Computed values

With r2SCAN on r2SCAN+rVV10 geometries, we obtain for a Ta atom (bonded to 4 N, and to O of the surface) of intact adsorbed Ta(NtBu)(NEt2)3 on bare (0001) surface of α-Al$_2$O$_3$ (adsorbate coverage of 0.73 per nm²) (remark: partly dissociated, with a bond stretched by over 18%) a Bader atomic charge q(Ta) in the electronic ground state of 2.47 e, a final-state partial charge on Ta from Bader analysis, including the charge of the core hole of 2.24 e and a ΔN$_{Bader}$ of the adsorbate (core-hole state minus ground state, overestimates charge transfer) of 0.22.
With DFT (r2SCAN), we obtain for vacancy-mediated Ta diffusion in ZrB$_2$ (P6/mmm) (on the Zr sublattice, in a pair with one Zr vacancy) a Bader charge of Ta in the lowest-energy configuration of 1.47 e, a magnetic moment of the tantalum atom in the minimum-energy configuration of 0 μB, a relaxation volume Ω$_{rel}$ of the lowest-energy state of -8.0 Å³, a minimum Ta-B distance in the ground state of 2.51 Å and a minimum Ta-Zr distance in the ground state of 3.15 Å.
With DFT (r2SCAN), we obtain for Ta migration by the vacancy mechanism in Mo2C (Pbcn) (on Mo's site, paired with a vacancy of Mo, axes a < c < b) a Bader charge of Ta in the lowest-energy configuration of 1.35 e, a magnetic moment of the tantalum atom in the minimum-energy configuration of 0 μB, a relaxation volume Ω$_{rel}$ of the lowest-energy state of -2.4 Å³ and a minimum Ta-C distance in the ground state of 2.13 Å.
Calculations on a surface Ta atom (bonded to 3 N, and to O and C of the adsorbate; level with the adsorbate-free surface's top heavy atom; Ta-N 2.22 to 2.27 Å, Ta-adsorbate O 2.09 Å, Ta-adsorbate C 2.36 Å) beside reacted acetic acid (split into C2H3O (on Ta), O (on Ta) and H (on Ta)) on bare θ-TaN(0001), ending in Ta (adsorbate coverage of 1.12 per nm²) with r2SCAN on r2SCAN+rVV10 geometries (remark: the surface is metastable, as it has a lower form; other products may be lower) yield a Bader atomic charge q(Ta) in the electronic ground state of 1.42 e and a final-state partial charge on Ta from Bader analysis, including the charge of the core hole of 0.85 e.
With DFT (r2SCAN), we obtain for TaSi2 (P6222) (C40 structure) a QTAIM atomic charge of Ta surrounded by 10 Si of 0.93 e and a Bader charge of Si at the site neighbouring 5 Si and 5 Ta of -0.46 e.